First-principles data

Task: estimate the PET-OMat-S (machine-learned potential) result for CaCoNiSi2 (I-4m2, #119).
Answer: bulk modulus 104 GPa

Q: What does DFT-HSE06 give for PdCu6Ge (P-6m2, #187) (remark: doubtful: it includes the strain energy of another functional's geometry)?
A: The formation energy is -0.09 eV per atom.

Q: What does TPSS give for CaMnO2 (P4/mmm, #123) (remark: not the ground state)?
A: The volume is 12.0 Å³ per atom.

Q: What does PET-OMAD-S (machine-learned potential) give for MgSbTe2Cl (C2/m, #12)?
A: The volume is 30.0 Å³ per atom.

Q: What does DFT-PBEsol give for nickel monosilicide (NiSi) (Pmmn, #59) (+2.25% shear strain between [001] and [010])?
A: The reflectance at 589 nm is 52.83 %, the refractive index at 589 nm is 3.429, the extinction coefficient at 589 nm is 3.076, the refractive index at 193 nm is 1.759 and the extinction coefficient at 193 nm is 2.744.
Experiment gives NiSi (Pnma) a refractive index of 2.039 (at 400 nm, polycrystalline film).

Task: estimate the MS-B86bl result for CrMn2Ni (Fm-3m) (remark: doubtful).
Answer: magnetic moment 1.42 μB per atom

Task: estimate the r²SCAN+rVV10 result for RuPdAs (F-43m, #216) (on the lattice of RuPdP).
Answer: theoretical band gap 0.00 eV

Q: What does DFT-r2SCAN give for double perovskite Ba2MgUO6?
A: The volume is 14.8 Å³ per atom.